| Formula | System | Theory | Remark | out-of-plane internal field E_int in the film (positive if parallel to the polarization) [MV/cm] |
|---|---|---|---|---|
| wurtzite-structured Zn0.67Mg0.33O(0001) thin film with titanium-terminated TiB2(0001) top and bottom electrodes shorted together | film of 8 cation planes, ordered alloy, rarer cation arranged in zigzag chains, TiB2 in the AlB2 structure strained in-plane to the film, one polarization domain | PBEsol on r2SCAN+rVV10 geometries | not checked against measurements; the electrode is strained by up to 7.3%; an interface reacted; carriers spilled into the film in r2SCAN+rVV10, so barriers and fields reflect a pinned band edge, not the interface | 7.5 |
| shorted MFM stack of VN(110)/o-Hf0.5Zr0.5O2(001) (Pca21)/VN(110) | 8 cation planes thick, ordered alloy, rock-salt VN strained to fit the film, single domain, polarization counted from cubic fluorite | RPBE on r2SCAN+rVV10 geometries | not checked against measurements; the electrode is strained by up to 6.4%; an electrode reconstructed; an interface reacted | -0.6 |
| a shorted capacitor of polar (Pca21) Hf0.5Zr0.5O2 (001) between W(110) electrodes | 8 cation planes thick, ordered alloy, bcc W strained to fit the film, single domain, polarization counted from cubic fluorite, with Si in place of all the outermost cations at its top interface, polarized away from the top interface | PBEsol on r2SCAN+rVV10 geometries | not checked against measurements; an interface reacted | 0.8 |
| polar tetragonal (P4mm) BaTiO3(001) slab between the (001) faces of two short-circuited platinum electrodes | 17 cation planes thick, ending in BaO, fcc Pt strained to fit the film, abrupt single-domain model, with Ca in place of all the outermost cations at its top interface, polarized away from the top interface, reached by spontaneous reversal from the opposite polarity | RPBE on r2SCAN+rVV10 geometries | not checked against measurements | 0.6 |
| shorted capacitor of tetragonal (P4mm) BaTiO3 (001) between Ru(0001) electrodes | 11 cation planes thick, ending in TiO2, hcp Ru strained to fit the film, abrupt single-domain model | r2SCAN+rVV10 | not checked against measurements; carriers spilled into the film in r2SCAN+rVV10, so barriers and fields reflect a pinned band edge, not the interface | -1.6 |
| hexagonal wurtzite Ga0.67Sc0.33N(0001) slab between the V-terminated (111) surfaces of two VN electrodes shorted together | rock-salt VN contacts strained to fit a film 8 cation layers thick, ordered alloy with the less common cation in zigzag chains, single polarization domain | r2SCAN+rVV10 | not checked against measurements; an interface reacted; rough, as the potential in the film isn't linear | 0.3 |
| CoSi2(001)/Pca2_1-ZrO2(001)/CoSi2(001) junction in short circuit with Co termination of both electrodes | ferroelectric: 8 cation layers, single domain, electrodes: fluorite-type CoSi2 strained to the ferroelectric, interfaces: abrupt, polarization reference: cubic fluorite | self-consistent HSE06 on r2SCAN+rVV10 geometries | not checked against measurements; sensitive to the k-mesh; a hybrid is unreliable in the metal | 9.7 |
| a shorted capacitor of wurtzite Al0.67Sc0.33N (0001) between Ti-ended TiN(111) electrodes | 8 cation planes thick, ordered alloy with zigzag chains of the rarer cation, rock-salt TiN strained to fit the film, abrupt single-domain model, with 1/3 N removed and 1/3 O added for each outermost cation at its top interface, polarized toward the top interface | RPBE on r2SCAN+rVV10 geometries | not checked against measurements; the electrode is strained by up to 5.6% | 1.0 |
| MFM capacitor at V = 0 (film: Pca21 HfO2 (001), both electrodes: Rh (111)) | 8 cation layers, mismatch taken up by straining the fcc Rh, abrupt interfaces, no domain walls, P = 0 taken at cubic fluorite | TASK on r2SCAN+rVV10 geometries | not checked against measurements; the electrode is strained by up to 5.8% | 4.4 |
| a shorted capacitor of tetragonal (P4mm) BaTiO3 (001) on SrO-ended SrRuO3(001) and under Pt(001) | 17 cation planes thick, ending in TiO2, cubic perovskite SrRuO3 and fcc Pt strained to fit the film, abrupt single-domain model, polarized away from the top interface, reached by spontaneous reversal from the opposite polarity | TASK on r2SCAN+rVV10 geometries | not checked against measurements; sensitive to spin; a band edge is near the Fermi level in r2SCAN+rVV10, so carriers may spill into the film | -0.7 |
| polar tetragonal (P4mm) BaTiO3(001) slab between the (001) faces of two short-circuited iron electrodes | 16 cation planes thick, ending in TiO2 below and BaO above, bcc Fe strained to fit the film, abrupt single-domain model, polarized away from the top interface, reached by spontaneous reversal from the opposite polarity | PBEsol on r2SCAN+rVV10 geometries | not checked against measurements; carriers spilled into the film in r2SCAN+rVV10, so barriers and fields reflect a pinned band edge, not the interface | -0.2 |
| w-Al0.67Sc0.33N(0001) capacitor (Mo(110) electrodes, shorted, V = 0) | 8 cation planes thick, ordered alloy with zigzag chains of the rarer cation, bcc Mo strained to fit the film, abrupt single-domain model, with 1/3 N removed and 1/3 O added for each outermost cation at its top interface, polarized toward the top interface | TASK on r2SCAN+rVV10 geometries | not checked against measurements | -1.0 |